DFT-r2SCAN gives a Ta atom occupying a Ti lattice site in tetragonal lead titanium oxide a distance from the Ta atom to its nearest neighbour, O (charge 0) of 1.85 Å and a displacement of the Ta atom from the lattice site (charge 0) of 0.15 Å.
DD-RSH-CAM predicts that interstitial Ta in HfO2 [Pca21] has a distance from the Ta atom to its nearest neighbour, O (charge +5) of 1.89 Å, a distance from the Ta atom to its nearest neighbour, O (charge +4) of 1.92 Å, a distance from the Ta atom to its nearest neighbour, O (charge +3) of 1.97 Å, a distance from the Ta atom to its nearest neighbour, O (charge +2) of 2.03 Å, a distance from the Ta atom to its nearest neighbour, O (charge +1) of 2.09 Å and a distance from the Ta atom to its nearest neighbour, O (charge -1) of 2.13 Å.